Calculations on tetragonal Mo5Si3 (I4/mcm) (+0.5% biaxial strain in the (001) plane) with DFT (PBE) yield a strain normal to the (001) plane of -0.354 %.

With vdW-DF-cx, we obtain for MoReS4 (R3m) (at 3 GPa) a volume of 16 Å³/atom.

With Stillinger-Weber (force field), we obtain for Zn4Te2SSe (P1) a bulk modulus of 82 GPa.

Calculations on HfCdSb2 (P3m1) with MACE-MPA-0 (machine-learned potential) yield a lowest optical phonon at the zone centre (negative if imaginary) of 32.45 cm⁻¹.